With r2SCAN meta-GGA, we obtain for an O atom (bonded to 2 In and 2 Ga; 3.65 Å from the defect) at an O vacancy (charge +2; the missing O was bonded to 3 In and 1 Ga; nearest metals In at 2.1 Å, Ga at 2.3 Å, In at 2.5 Å, In at 3.0 Å and Ga at 3.3 Å) in a-InGaZnO<sub>4</sub> (remark: such values missed their lab check; a learned potential made the glass; includes a lasting rearrangement of the glass; the sign means little, as η is near 1) a quadrupole coupling C_Q of ¹⁷O of -1.03 MHz and a field-gradient asymmetry η of 0.95.